Computed values

Within DD-PBE0 on HSE06 geometries, Ta on Hf's site next to Zr on Hf's site in monoclinic HfO2 (P21/c) (charge -1, spin 1, about C1 symmetry) is found to have a total net spin on hafnium atoms of 0.17 electrons, a total net spin on oxygen atoms of 0.55 electrons, a total net spin on tantalum atoms of 1.22 electrons and a total net spin on zirconium atoms of 0.07 electrons.
Within DD-PBE0 on HSE06 geometries, Sr on Hf's site next to Sr on Hf's site in HfZrO4 (Pc) (polar orthorhombic phase, Hf and Zr in alternate (001) planes, charge -1, spin 1/2, about C1 symmetry) (remark: this charge is never the stable one) is found to have a total net spin on hafnium atoms of -0.02 electrons, a total net spin on oxygen atoms of 0.99 electrons, a total net spin on strontium atoms of 0.03 electrons and a total net spin on zirconium atoms of 0.00 electrons.